Simulation summary

rev-vdW-DF2//r2SCAN+rVV10 run on AlN(0001), with NH2 on three in four of the top Al atoms and NH3 on the rest, carrying the product of N-H* + Ru(cymene)(chd) → N-Ru(cymene)(chd·H)*, reaction Ru(cymene)(chd·H)* + H2 → RuH(cymene)* + chd·H2, 1.00 nm² cell (remark: not checked against measurements; a higher saddle may lie on the way; a lower path may exist; the polar slab has an unscreened field; the precursor's own reaction is doubtful) finished: transition-state energy (relative to the separated reactants) = 1.19 eV, largest barrier from a minimum on the path itself = 0.29 eV
optB88-vdW//r2SCAN+rVV10 run on clean Ru(0001) surface, reaction HfCp2Me2 → C12H15Hf* + H* (by C-H scission; HfCp2Me2 = bis(cyclopentadienyl)dimethylhafnium) at a full inhibitor layer of butanal (bound by butanal → C4H7O* + ½ H2; 3.8 per nm²), less one molecule per cell,, 1.57 nm² cell (remark: not checked against measurements; an unconfirmed saddle) finished: transition-state energy (relative to the separated reactants) = -0.55 eV, activation barrier (from the adsorbed state) = 0.52 eV, shift of the transition-state energy by the inhibitor (inhibited less uninhibited surface, each at its best site) = 0.42 eV
r2SCAN+rVV10 run on amorphous HfO2 with 6.7 OH per 100 Å² of surface, reaction [C6H6N]* + ZrCl4 → Cl* + [C6H6N]ZrCl3 at a full inhibitor layer of aniline (bound by aniline + OH* → C6H6N* + H2O; 4.2 per nm²), 1.19 nm² cell (remark: not checked against measurements; one patch of a glass that a learned potential made) finished: transition-state energy (relative to the separated reactants) = 0.63 eV, activation barrier (from the adsorbed state) = 1.27 eV, reaction energy (from the separated reactants to the adsorbed products) = -0.91 eV, reaction energy (from the separated reactants to the separated products) = 0.04 eV
r2SCAN+rVV10 run on α-cristobalite SiO2(101) with 4.9 single silanols per nm², reaction O-H* + Ru(tmm)(CO)3 → O-Ru(CO)3(tmm·H)* (Ru(tmm)(CO)3 = tricarbonyl(trimethylenemethane)ruthenium) at a full inhibitor layer of (dimethylamino)trimethylsilane (bound by SiMe3(NMe2) + H* → SiC3H9* + C2H7N; 2.5 per nm²), 1.63 nm² cell (remark: not checked against measurements; from a constrained structure, not a true saddle) finished: transition-state energy (relative to the separated reactants) = 1.67 eV, activation barrier (from the adsorbed state) = 2.15 eV, shift of the transition-state energy by the inhibitor (inhibited less uninhibited surface, each at its best site) = 1.17 eV
r2SCAN+rVV10 run on clean W(110) surface, reaction [C6H6N]* + Ta(NMe2)5 → NMe2* + [C6H6N]Ta(NMe2)4* (Ta(NMe2)5 = pentakis(dimethylamido)tantalum) at a full inhibitor layer of aniline (bound by aniline → C6H6N* + ½ H2; 2.7 per nm²), less one molecule per cell,, 1.48 nm² cell (remark: not checked against measurements; from a constrained structure, not a true saddle) finished: transition-state energy (relative to the separated reactants) = 0.82 eV, activation barrier (from the adsorbed state) = 1.95 eV
rev-vdW-DF2//r2SCAN+rVV10 run on clean TiN(100) surface, reaction C8H17S* + H2 → OctSH + H* at a full inhibitor layer of 1-octanethiol (bound by OctSH → C8H17S* + ½ H2; 5.6 per nm²), 1.78 nm² cell (remark: r2SCAN+rVV10 missed its lab check on layers' densities and losses; a higher saddle may lie on the way) finished: transition-state energy (relative to the separated reactants) = 1.11 eV, largest barrier from a minimum on the path itself = 0.58 eV
optB88-vdW//r2SCAN+rVV10 run on hydroxylated m-ZrO2(-111) slab carrying 4.5 bridging OH per nm², reaction Ru(acac)2(CO)2 → Ru(acac)(CO)2* + acac* (Ru(acac)2(CO)2 = bis(acetylacetonato)dicarbonylruthenium), 1.33 nm² cell (remark: r2SCAN+rVV10 missed its lab check on barriers; a higher saddle may lie on the way) finished: transition-state energy (relative to the separated reactants) = -0.71 eV
optB88-vdW//r2SCAN+rVV10 run on clean Cu(111) surface, reaction HfCp2Me2 → HfC11H13* + CH3* (HfCp2Me2 = bis(cyclopentadienyl)dimethylhafnium) at a full inhibitor layer of acetylacetone (enol) (bound by Hacac → C5H7O2* + ½ H2; 2.7 per nm²), less one molecule per cell,, 1.48 nm² cell (remark: not checked against measurements; a lower path may exist; from a constrained structure, not a true saddle; the inhibitors move aside, over an unknown barrier) finished: transition-state energy (relative to the separated reactants) = -0.01 eV, activation barrier (from the adsorbed state) = 1.13 eV, shift of the transition-state energy by the inhibitor (inhibited less uninhibited surface, each at its best site) = 0.03 eV
r2SCAN+rVV10 run on clean Mo(110) surface, reaction [C6H6N]* + MoF6 → F* + [C6H6N]MoF5* at a full inhibitor layer of aniline (bound by aniline → C6H6N* + ½ H2; 2.6 per nm²), 1.54 nm² cell (remark: not checked against measurements) finished: transition-state energy (relative to the separated reactants) = -1.41 eV, reaction energy (from the separated reactants to the adsorbed products) = -1.72 eV
HSE06-D3(BJ)//r2SCAN+rVV10 run on amorphous Si3N4 with surface densities of 4.3 NH2 and 4.3 NH per nm², reaction N-H* + Ru(EtCp)2 → N-Ru(EtCp)* + EtCpH (Ru(EtCp)2 = bis(ethylcyclopentadienyl)ruthenium) at a full inhibitor layer of octylphosphonic acid (bound by OctPO3H2 + NH2* → PC8H18O3* + NH3; 4.3 per nm²), 1.16 nm² cell (remark: not checked against measurements; from a constrained structure, not a true saddle; its edge-sharing tetrahedra may be unusually reactive; one patch of a glass that a learned potential made; other bonds change too; the slab has a lower form) finished: transition-state energy (relative to the separated reactants) = 8.03 eV, activation barrier (from the adsorbed state) = 8.63 eV, shift of the transition-state energy by the inhibitor (inhibited less uninhibited surface, each at its best site) = 6.35 eV
r2SCAN+rVV10 run on bare Ta(110), reaction Ru(tmm)(CO)3 → C7H5O3Ru* + H* (by C-H scission; Ru(tmm)(CO)3 = tricarbonyl(trimethylenemethane)ruthenium), 1.23 nm² cell (remark: this method missed its lab check on barriers) finished: transition-state energy (relative to the separated reactants) = -7.72 eV
r2SCAN+rVV10 run on bare Pnma-NiSi(010) (b < a, c), reaction Ru(tmm)(CO)3 → Ru(tmm)(CO)2* + CO* (Ru(tmm)(CO)3 = tricarbonyl(trimethylenemethane)ruthenium) at a full inhibitor layer of butanethiol (bound by BuSH → C4H9S* + H*; 4.4 per nm²), 1.13 nm² cell (remark: not checked against measurements; the slab has a lower form) finished: transition-state energy (relative to the separated reactants) = 1.71 eV, activation barrier (from the adsorbed state) = 2.30 eV, shift of the transition-state energy by the inhibitor (inhibited less uninhibited surface, each at its best site) = 3.19 eV, reaction energy (from the separated reactants to the adsorbed products) = 1.42 eV
optB88-vdW//r2SCAN+rVV10 run on bare cubic TaN(100), distorted, reaction Hf(NMe2)4 → Hf(NMe2)3* + NMe2* (Hf(NMe2)4 = tetrakis(dimethylamido)hafnium) at a full inhibitor layer of (dimethylamino)trimethylsilane (bound by SiMe3(NMe2) → SiC5H14N* + ½ H2; 1.9 per nm²), 1.54 nm² cell (remark: not checked against measurements; its electronic state is in doubt; the ideal slab's distortion is peculiar to this cell; the top is only an upper limit; the top may be a constrained point on the way into the layer; the top of the way in, as none of the reaction's own was located) finished: transition-state energy (relative to the separated reactants) = -0.41 eV, shift of the transition-state energy by the inhibitor (inhibited less uninhibited surface, each at its best site) = 2.44 eV
r2SCAN+rVV10 run on hydroxylated rutile SnO2(110), with 4.7 terminal OH and 4.7 bridging OH per nm², reaction O-[C3H9Si]* + MoO2Cl2 → O-MoO2Cl* + [C3H9Si]Cl at a full inhibitor layer of (dimethylamino)trimethylsilane (bound by SiMe3(NMe2) + H* → SiC3H9* + C2H7N; 2.3 per nm²), 1.29 nm² cell (remark: not checked against measurements; an unconfirmed saddle; sensitive to the slab's thickness) finished: transition-state energy (relative to the separated reactants) = 1.78 eV, activation barrier (from the adsorbed state) = 2.16 eV